DFT results

HSE06 run on InSnIBr₂ (C2/m) finished: mass per unit volume = 4.250 g/cm^3, average nearest-neighbour interatomic distance = 2.961 Å, cell length a = 15.07 Å, cell length b = 4.545 Å, c lattice constant = 12.81 Å, lattice angle β of the conventional cell = 112.1 degrees
r²SCAN run on LiTlZrF₆ (P312) finished: mass per unit volume = 4.506 g/cm^3, average nearest-neighbour interatomic distance = 2.108 Å, cell length a = 5.414 Å, c lattice constant = 6.047 Å, mean distance between the zirconium site and the 6 closest atoms = 2.017 Å
GGA-PBEsol run on Ag₅BiF₈ (C2/m) finished: mass per unit volume = 6.640 g/cm^3, average nearest-neighbour interatomic distance = 2.299 Å, cell length a = 9.675 Å, cell length b = 7.528 Å, c lattice constant = 7.235 Å, lattice angle β of the conventional cell = 121.3 degrees
r²SCAN run on YLuO₃ (Pnma) finished: mass per unit volume = 7.688 g/cm^3, average nearest-neighbour interatomic distance = 2.193 Å, cell length a = 5.854 Å, cell length b = 8.254 Å, c lattice constant = 5.576 Å, mean distance between the lutetium site and the 6 closest atoms = 2.206 Å
r²SCAN run on Li2CaCd2Te4 (C2/m) finished: mass per unit volume = 4.645 g/cm^3, average nearest-neighbour interatomic distance = 2.849 Å, cell length a = 16.35 Å, cell length b = 4.388 Å, c lattice constant = 9.007 Å, lattice angle β of the conventional cell = 119.2 degrees
r²SCAN run on Ga₂Al₂B₃Sb₇ (I4̄m2) finished: mass per unit volume = 5.297 g/cm^3, average nearest-neighbour interatomic distance = 2.459 Å, cell length a = 4.048 Å, c lattice constant = 41.26 Å, mean distance between the antimony site and the 4 closest atoms = 2.508 Å
r²SCAN run on ordered Ba₀.₅Sr₁.₅MgAs₂ (Cm) finished: mass per unit volume = 4.157 g/cm^3, average nearest-neighbour interatomic distance = 2.869 Å, cell length a = 16.71 Å, cell length b = 4.467 Å, c lattice constant = 8.011 Å, lattice angle β of the conventional cell = 90.73 degrees
GGA-PBEsol run on MgHg2O3 (Immm) finished: mass per unit volume = 10.20 g/cm^3, cell length a = 3.286 Å, mean distance between the mercury site and the 6 closest atoms = 2.438 Å
r²SCAN run on Cu3Au-type PdAu₃ finished: mass per unit volume = 17.20 g/cm^3, average nearest-neighbour interatomic distance = 2.877 Å, cell length a = 4.068 Å, shortest Au–X distance (X any atom) = 2.877 Å
r²SCAN run on Co4Ni6CuAg (I4/mmm) finished: mass per unit volume = 9.384 g/cm^3, average nearest-neighbour interatomic distance = 2.452 Å, cell length a = 3.526 Å, c lattice constant = 21.62 Å, average distance from Cu to its 12 nearest neighbors = 2.593 Å, average distance from Ag to its 12 nearest neighbors = 2.593 Å
r²SCAN run on BaAl2ZrO6 (P-3m1) finished: mass per unit volume = 4.919 g/cm^3, average nearest-neighbour interatomic distance = 1.939 Å, cell length a = 3.533 Å, c lattice constant = 11.82 Å
r²SCAN run on YAlWO₆ (P312) finished: mass per unit volume = 6.212 g/cm^3, average nearest-neighbour interatomic distance = 1.947 Å, cell length a = 5.009 Å, c lattice constant = 4.868 Å, mean distance between the yttrium site and the 6 closest atoms = 2.297 Å